Simulation summary

r²SCAN on r²SCAN+rVV10 geometries gives a freestanding ZrO2 membrane with (100) faces and 6 cation layers, derived from the polar oIII polymorph (Pca2_1) (polar c direction, nothing adsorbed, each 51 Å² 1×2 cell with 1 O vacancy and 2 Sm in place of Zr, Sm in the second cation plane from the top) (remark: the same calculation in r2SCAN+rVV10 missed its lab check; the doped film is only metastable with the dopants in the middle; includes a rearrangement of a face with the dopants in the middle) a segregation energy relative to the film midplane, with E_seg < 0 meaning segregation is favourable of -0.142 eV per Sm.